SiO2(101) (α-cristobalite, 4.9 surface Cl/nm²), full inhibitor layer of aniline (bound by aniline + Cl* → C6H6N* + HCl), surface cell area 1.63 nm², 4.9 molecules nm⁻² | optB88-vdW//r2SCAN+rVV10 (remark: r2SCAN+rVV10 missed its lab check on layers' densities and losses; this layer may not form) | total reaction energy of the layer divided by its number of molecules -0.18 eV | reaction energy for refilling the vacancy left by the most weakly bound molecule -0.29 eV
bare W(110) surface, full inhibitor layer of 1-hexene (bound by BuCHCH2 → C6H11* + ½ H2), surface cell area 1.48 nm², 3.4 molecules nm⁻² | rev-vdW-DF2//r2SCAN+rVV10 (remark: r2SCAN+rVV10 missed its lab check on layers' densities and losses) | total reaction energy of the layer divided by its number of molecules -1.52 eV | reaction energy for refilling the vacancy left by the most weakly bound molecule -0.42 eV
β-Si3N4(0001) with 6.0 OH and 6.0 NH per nm², full inhibitor layer of bis(dimethylamino)dimethylsilane (bound by SiMe2(NMe2)2 + H* → SiC4H12N* + C2H7N), 1.50 nm² cell, 2.0 molecules per nm² | ωB97M-V//r2SCAN+rVV10 (remark: r2SCAN+rVV10 missed its lab check on layers' densities and losses; the slab has a lower form) | total reaction energy of the layer divided by its number of molecules -1.26 eV | reaction energy for refilling the vacancy left by the most weakly bound molecule -1.43 eV
bare Ru(0001) surface, full inhibitor layer of (3-aminopropyl)triethoxysilane (bound by APTES → SiC9H22NO3* + ½ H2), surface cell area 1.57 nm², 1.3 molecules nm⁻² | r2SCAN+rVV10 (remark: this method missed its lab check on layers' densities and losses) | total reaction energy of the layer divided by its number of molecules -2.60 eV | reaction energy for refilling the vacancy left by the most weakly bound molecule -2.25 eV
amorphous HfO2 with 6.7 OH/nm², full inhibitor layer of 3-hexyne (bound by hexyne + H* → C6H11*), surface cell area 1.19 nm², 2.5 molecules nm⁻² | rev-vdW-DF2//r2SCAN+rVV10 (remark: r2SCAN+rVV10 missed its lab check on layers' densities and losses; one patch of a glass that a learned potential made; this layer may not form) | total reaction energy of the layer divided by its number of molecules -1.67 eV | reaction energy for refilling the vacancy left by the most weakly bound molecule -1.58 eV
amorphous Al2O3 with 7.2 OH/nm², full inhibitor layer of chlorotrimethylsilane (bound by SiMe3Cl + H* → SiC3H9* + HCl), surface cell area 1.11 nm², 2.7 molecules nm⁻² | HSE06-D3(BJ)//r2SCAN+rVV10 (remark: r2SCAN+rVV10 missed its lab check on layers' densities and losses; one patch of a glass that a learned potential made; the slab has a lower form) | total reaction energy of the layer divided by its number of molecules -0.43 eV | reaction energy for refilling the vacancy left by the most weakly bound molecule -0.38 eV
clean (100) surface of TiN, full inhibitor layer of (diethylamino)trimethylsilane (bound by SiMe3(NEt2) → SiC7H18N* + ½ H2), surface cell area 1.78 nm², 1.7 molecules nm⁻² | RPBE//r2SCAN+rVV10 (remark: r2SCAN+rVV10 missed its lab check on layers' densities and losses; this layer may not form) | total reaction energy of the layer divided by its number of molecules 1.65 eV | reaction energy for refilling the vacancy left by the most weakly bound molecule 2.00 eV
bare Mo(110) surface, full inhibitor layer of tris(dimethylamino)(methyl)silane (bound by SiMe(NMe2)3 → SiC5H15N2* + C2H6N*), surface cell area 1.54 nm², 1.3 molecules nm⁻² | r2SCAN+rVV10 (remark: this method missed its lab check on layers' densities and losses) | total reaction energy of the layer divided by its number of molecules -3.35 eV | reaction energy for refilling the vacancy left by the most weakly bound molecule -3.01 eV